DFT results

crystal	symmetry	theory	remark	ΔH$_{f}$ [eV per atom]
SrCa	P4/mmm	SevenNet-0 (machine-learned potential)	-	0.0
Ag$_{3}$Li$_{3}$NAs	P3m1	MACE-MPA-0 (machine-learned potential)	-	0.0
CaGa2Al2	Imm2	MACE-MPA-0 (machine-learned potential)	-	-0.3
Pb$_{3}$Ge$_{3}$STe$_{5}$	Pmmm	WC	doubtful: it includes the strain energy of another functional's geometry	-0.2
SnSSe	P3m1	rev-vdW-DF2	-	-0.4
MnCdPI	Cm	optB86b-vdW	doubtful: it includes the strain energy of another functional's geometry	-0.1
TaHfC$_{2}$	P4/mmm	AM05	-	-0.9
PtGeSi	I-4m2	PBEsol	-	-0.1
AlMnY$_{2}$O$_{6}$	R-3	PBE	-	-2.9
Ti$_{4}$C$_{3}$	R-3m	PET-OMat-S (machine-learned potential)	-	-0.6
Mg5ZnSe6	P4/mmm	r2SCAN	-	-1.3
SnSi$_{5}$C$_{6}$	P3m1	PBE+D3	doubtful: it includes the strain energy of another functional's geometry	0.0